Calculations on O$_4$WZn$_2$ [C2/c] with r²SCAN yield a shear modulus of 45 GPa and a Young's modulus of elasticity of 116 GPa.
With r²SCAN, we obtain for delafossite-type CuNdO$_2$ a shear modulus of 29 GPa and a Young's modulus of elasticity of 80 GPa.
With r²SCAN, we obtain for C$_4$N$_3$Ti$_8$ [C2/m] a shear modulus of 182 GPa and a Young's modulus of elasticity of 439 GPa.
With r2SCAN+U, we obtain for Li$_2$Mn$_3$O$_8$Si$_2$ [P1] a shear modulus of 29 GPa and a Young's modulus of elasticity of 77 GPa.
Calculations on Tl4SnSe3 [I4/mcm] with r2SCAN+rVV10 yield a shear modulus of 18 GPa and a Young's modulus of elasticity of 48 GPa.
Calculations on Zr4TlC2 [Cmcm] with r²SCAN yield a shear modulus of 90.9 GPa and a Young's modulus of elasticity of 228 GPa.
Calculations on Ti5ON4 [Immm] with r²SCAN yield a shear modulus of 173 GPa and a Young's modulus of elasticity of 430 GPa.
With r²SCAN, we obtain for Cu$_4$Hf$_3$Si$_2$ [P$\bar{6}$2m] a shear modulus of 90 GPa and a Young's modulus of elasticity of 228 GPa.
With r2SCAN+rVV10, we obtain for Nb3AsTe3 [P63/m] a shear modulus of 50 GPa and a Young's modulus of elasticity of 123 GPa.
Calculations on Cu2CdGeTe2S2 [C2] with r²SCAN yield a shear modulus of 26 GPa and a Young's modulus of elasticity of 67 GPa.
With r²SCAN, we obtain for CsLuS2 [P63/mmc] a shear modulus of 29 GPa and a Young's modulus of elasticity of 73 GPa.
With r²SCAN, we obtain for Co3ZnN [Pm-3m] a shear modulus of 110 GPa and a Young's modulus of elasticity of 282 GPa.
With r²SCAN, we obtain for CaCrLaMoO$_6$ [Pc] a shear modulus of 82 GPa and a Young's modulus of elasticity of 214 GPa.
With r²SCAN, we obtain for BaO$_6$Pb$_2$Sr [Pmc2$_1$] a shear modulus of 56 GPa and a Young's modulus of elasticity of 146 GPa.
With r2SCAN+rVV10, we obtain for AlGa$_2$Sb$_3$ [I$\bar{4}$m2] a shear modulus of 34 GPa and a Young's modulus of elasticity of 85 GPa.
Calculations on tetragonal NiO$_4$Pr$_2$ [I4/mmm] with r2SCAN+U yield a shear modulus of 83 GPa and a Young's modulus of elasticity of 214 GPa.
With PBEsol, we obtain for C40 tantalum digermanide a shear modulus of 116 GPa and a Young's modulus of elasticity of 283 GPa.
With r2SCAN+U, we obtain for AuO$_4$Ta [P$\bar{1}$] a shear modulus of 49 GPa and a Young's modulus of elasticity of 129 GPa.
With r²SCAN, we obtain for Cr$_2$Ru [I4/mmm] a shear modulus of 99 GPa and a Young's modulus of elasticity of 247 GPa.
Calculations on Bi$_3$SbSe$_6$ [R3m] with r2SCAN+rVV10 yield a shear modulus of 21 GPa and a Young's modulus of elasticity of 52 GPa.
With r²SCAN, we obtain for ordered Ba$_{0.75}$Sr$_{0.25}$O [Pm$\bar{3}$m] a shear modulus of 41 GPa and a Young's modulus of elasticity of 105 GPa.
Calculations on O$_7$Rb$_2$Te$_3$ [P$\bar{1}$] with r²SCAN yield a shear modulus of 11 GPa and a Young's modulus of elasticity of 27 GPa.
With r²SCAN, we obtain for COZr$_2$ [C2/c] a shear modulus of 124 GPa and a Young's modulus of elasticity of 312 GPa.
With r2SCAN+rVV10, we obtain for AsSbTe$_3$ [C2/m] a shear modulus of 17 GPa and a Young's modulus of elasticity of 42 GPa.
With r²SCAN, we obtain for Ti5MnSb2 [I4/mcm] a shear modulus of 64 GPa and a Young's modulus of elasticity of 160 GPa.
With r2SCAN+U, we obtain for BaNiF4 [Cmc21] a shear modulus of 30 GPa and a Young's modulus of elasticity of 79 GPa.
With r²SCAN, we obtain for SrS2 [I4/mcm] a shear modulus of 31 GPa and a Young's modulus of elasticity of 78 GPa.
With r2SCAN+rVV10, we obtain for Ti3PtN [Cmcm] a shear modulus of 99 GPa and a Young's modulus of elasticity of 257 GPa.
With r²SCAN, we obtain for WMoSi4 [P4/mmm] a shear modulus of 202 GPa and a Young's modulus of elasticity of 468 GPa.
Calculations on CHfTa [Pnma] with r²SCAN yield a shear modulus of 133 GPa and a Young's modulus of elasticity of 330 GPa.
With r2SCAN+rVV10, we obtain for Mg3Se2S [P-3m1] a shear modulus of 51 GPa and a Young's modulus of elasticity of 124 GPa.
With r²SCAN, we obtain for Cd$_5$In$_5$Mg$_2$ [C2/m] a shear modulus of 7 GPa and a Young's modulus of elasticity of 19 GPa.